First-principles data

Calculations on CF₃COOH adsorbate on a clean NiSi(010) substrate, space group Pnma (No. 62, standard setting), b shortest (coverage 0.89 per nm², reacted: split into OH (on Si) and C2OF3 (on Ni and Si), 1 C-O bond opened) with vdW-DF2 (remark: not checked against measurements; the thin slab distorts; the surface is metastable, as it has a lower form; other products may be lower) yield a reactive adsorption energy relative to the gas-phase molecule (negative = exothermic) of -2.67 eV.